DFT results

monoclinic TaV₅Ga₆ in P2/m
functional: r2SCAN meta-GGA
net moment: 0.0 μB/atom

Y12MgCo6 in Im-3
functional: r2SCAN meta-GGA
net moment: 0.0 μB/atom

tetragonal Rh₂CrSi in I4/mmm
functional: r2SCAN meta-GGA
net moment: 0.0 μB/atom

monoclinic CuTi₂O₂(PO₄)₂ in P2₁/c
functional: r2SCAN+U
net moment: 0.0 μB/atom

monoclinic W₂Cr₄Al₃C₃ in C2/c
functional: r2SCAN meta-GGA
net moment: 0.0 μB/atom

Nb6VW5 in Immm
functional: r2SCAN meta-GGA
net moment: 0.0 μB/atom

rhombohedral Zn₂Fe₃RhO₈ in R3̄m
functional: r2SCAN+U
net moment: 0.0 μB/atom

tetragonal Y₁₂InAl₇ in I4/mcm
functional: r2SCAN meta-GGA
net moment: 0.0 μB/atom

K3NiO2 in P42/mnm
functional: r2SCAN meta-GGA
net moment: 0.2 μB/atom

orthorhombic ZrAtBr₂ in Ama2
functional: r2SCAN+rVV10
net moment: 0.0 μB/atom

orthorhombic NiPt₆Ge in Fmmm
functional: r2SCAN meta-GGA
net moment: 0.2 μB/atom

hexagonal MoMnP in P6̄2m
functional: r2SCAN meta-GGA
net moment: 0.0 μB/atom

monoclinic Cs₂Pa₂PuTe₆ in C2/m
functional: r2SCAN+rVV10
net moment: 0.7 μB/atom

cubic YVF₆ in Fm3̄m
functional: r2SCAN+U
net moment: 0.2 μB/atom

orthorhombic InCrO₃ in Pnma
functional: r2SCAN+U
net moment: 0.0 μB/atom

Ni4Cu4Zn in I4/mmm
functional: r2SCAN meta-GGA
net moment: 0.0 μB/atom